First-principles data

According to r²SCAN, a neutral Pb interstitial in Cs2PbF6 (space group P-3m1) (27-atom cell) has a largest displacement magnitude among host-lattice atoms of 1.540 angstrom.

According to r²SCAN, a Xe_i^0 center in Sr-Pt-Zn compound Sr2PtZn7 (space group P-4m2, No. 115) (30-site supercell) has a largest displacement magnitude among host-lattice atoms of 0.803 angstrom.